DFT results

## calcium bismuth oxide Ca4Bi2O (I4/mmm)
a fit to the RPA's screening (on r2SCAN's bands) results
screening parameter μ: 1.18 Å⁻¹

## pyrochlore Y2Ti2O7
a fit to the RPA's screening (on r2SCAN's bands) results
screening parameter μ: 1.43 Å⁻¹

## HgAlSbTe (R3m)
a fit to the RPA's screening (on r2SCAN's bands) results
screening parameter μ: 1.13 Å⁻¹

## silver copper tantalum selenide AgCu2TaSe4 (P-42m)
a fit to the RPA's screening (on r2SCAN's bands) results
screening parameter μ: 1.22 Å⁻¹

## ordered AgIn0.5Ga0.5TeSe (C2)
a fit to the RPA's screening (on r2SCAN's bands) results
screening parameter μ: 1.17 Å⁻¹

## copper mercury aluminum selenide CuHg2AlSe4 (I-4)
a fit to the RPA's screening (on r2SCAN's bands) results
screening parameter μ: 1.18 Å⁻¹

## LaHfSbO6 (P312)
a fit to the RPA's screening (on r2SCAN's bands) results
screening parameter μ: 1.41 Å⁻¹

## magnesium cadmium selenide Mg2CdSe3 (Cmc2_1)
a fit to the RPA's screening (on r2SCAN's bands) results
screening parameter μ: 1.15 Å⁻¹

## tetradymite (Bi14Te13S8) (R-3)
a fit to the RPA's screening (on r2SCAN's bands) results
screening parameter μ: 1.16 Å⁻¹

## MoTeSe (Pnma)
a fit to the RPA's screening (on r2SCAN's bands) results
screening parameter μ: 1.31 Å⁻¹

## θ-Al2O3 (C2/m)
a fit to the RPA's screening (on r2SCAN's bands) results
screening parameter μ: 1.47 Å⁻¹

## zinc-blende InP (F-43m)
a fit to the RPA's screening (on r2SCAN's bands) results
screening parameter μ: 1.19 Å⁻¹